LAK on r2SCAN geometries run on amorphous InGaZnO4 of low density (5.53 g/cm³), O atom (bonded to 3 In and 1 Zn; 3.23 Å from the defect) at an O vacancy (charge 0; the missing O was bonded to 2 In and 1 Zn; nearest metals In at 1.6 Å, In at 1.9 Å, Zn at 3.4 Å, Zn at 3.4 Å and Zn at 3.5 Å) (remark: such values missed their lab check; a learned potential made the glass) finished: C_Q (e²qQ/h) of ¹⁷O = -1.26 MHz